DFT results

formula; space group; method; remark; ΔH_mix relative to CdSnAs2 (I-42d) and CdGeAs2 (I-42d) [meV/atom]
As8 Cd4 Ge1 Sn3; C2; Hartree-Fock; doubtful: it includes the strain energy of another functional's geometry; 5.924